DFT results

According to RPBE, Ca diffusion along the Rh(111)/Al-terminated α-Al2O3(0001) coincidence interface (near-coincidence 3:1 cell, rotated through 30°, Al2O3 layer under -2.2% and -2.2% in-plane strain) (remark: the same calculation in r2SCAN missed its lab check; an idealized interface; the cell's two interfaces act on each other across the thin layer) has an energy of the substitutional Ca above the most stable state of Ca there of 0.14 eV and an energy of the pair of substitutional Ca and a vacancy on Rh sites above the most stable state of Ca there of 0.00 eV.